NiSi (Pnma) (MnP-type structure, axes b < a < c, in tension along [001], other stresses relaxed) was studied in DFT (r2SCAN) (remark: not checked against measurements; the functionals may not fail in the same way; not well converged with the k-mesh, so an early peak may not be real), where its engineering tensile strain at peak stress equals 14 %.
Ta (Im-3m) (in tension along [210], other stresses relaxed) was studied in DFT (r2SCAN) (remark: not checked against measurements), where its engineering tensile strain at peak stress equals 17.5 %.